Computed values

| formula | symmetry | functional | energy of mixing from SnSCNF and SnSeCNF in the Pnma structure [meV/atom] |
|---|---|---|---|
| Sn4SeS3C4N4F4 | Pm, monoclinic | r²SCAN+rVV10 | 0.042 |